RPBE ΔSCF on r2SCAN+rVV10 geometries gives a surface Ti atom (bonded to 7 Si, and to N of the adsorbate; 0.1 Å above the adsorbate-free surface's top heavy atom) beside reacted Ti(NEtMe)4 (split into C9H24N3Ti (on Si and Ti) and C3H8N (on Ti)) on pristine C54 TiSi2(001) (0.64 nm⁻² coverage) (remark: its lab check passed, but had no case like this; the thin slab distorts; the surface is metastable, as it has a lower form; other products may be lower) a ΔE_B(Ti 2p3/2) relative to the substrate line of 0.54 eV.
HSE06 ΔSCF on r2SCAN+rVV10 geometries gives a surface Ti atom (bonded to 5 O, and to N of the adsorbate; 0.3 Å below the adsorbate-free surface's top heavy atom) beside the adsorbed product of the step Ta(NMe2)5 → Ta(NMe2)4* + NMe2* on bare, unpassivated (101) surface of the anatase polymorph of TiO2 (0.86 nm⁻² coverage) (remark: its lab check passed, but had no case like this; the product may have lower forms; less sure, as electrons probably drifted into a level that the hole pulls down; less sure for a transition metal in a compound) a ΔE_B(Ti 2p3/2) relative to the substrate line of -0.85 eV.